DFT results

Compound; Symmetry; Theory; Plasma energy ħω_p [eV]; Fermi velocity vF (rms) [×10⁵ m/s]; λ × ρ0 [×10⁻¹⁶ Ω m²]; Plasma frequency along the direction where it is lowest [eV]; Maximum plasma frequency [eV]; ρ0λ along the best axis [×10⁻¹⁶ Ω m²]
hexagonal Hf3Zr3ZnSb2; P-62m; r²SCAN; 2.64; 3.70; 26.4; 1.53; 4.03; 11.4